Computed values

* Ni7CoSi3Ge (space group Pm, #6), -1.2% uniaxial strain along [001]: DFT (PBEsol) lattice constant a 4.969 Å, lattice constant b 3.716 Å, lattice constant c 6.985 Å, density 8.068 g/cm³, mean distance to the nearest neighbour 2.299 Å, shortest distance from Co to its first shell of neighbours 2.250 Å
* tungsten aluminum nitride (WAlN2) (space group P3m1, #156): DFT (PBEsol) density of states within about 0.2 eV of the Fermi level 0.663 states/eV per atom, mean Fermi velocity 2.474 10⁵ m/s
* hafnium zirconium oxide (Hf3ZrO8) (space group P-42m, #111), -3.6% biaxial strain in the (001) plane: DFT (PBEsol) (remark: without LO-TO splitting) highest zone-center phonon 780 cm-1
* zirconium titanium oxide (ZrTi3O8) (space group P-4m2, #115), -1.2% biaxial strain in the (110) plane: DFT (PBE) electron effective mass 0.68 m_e